Calculated properties

According to DFT-PBEsol, monoclinic FeCoPtNi in #10 (ε_biax = +2% in the (100) plane) has a volume of 12.3 Å³ per atom.
According to DFT (r2SCAN), orthorhombic CaPb2Te3 in #71 (-1% axial strain in the [010] direction) has a volume of 34.0 Å³ per atom.
At the hybrid DFT (HSE06) level, V8CrMo3 in C2/m (+0.5% biaxial strain in the (100) plane) shows a volume of 13.5 Å³ per atom.
At the DFT (LDA) level, monoclinic Nb2MoO8 in #12 shows a volume of 13.6 Å³ per atom.